Simulation summary

| formula | space group | functional | result |
|---|---|---|---|
| Cu(NO3)2 | I41/a | r2SCAN+U+rVV10 | calculated least direct gap 2.28 eV |
| In4GeS4 | Pa-3 | HSE06 | calculated least direct gap 2.01 eV; calculated band gap with spin-orbit coupling 1.96 eV; density 4.66 g/cm³; energy above competing phases -9 meV/atom |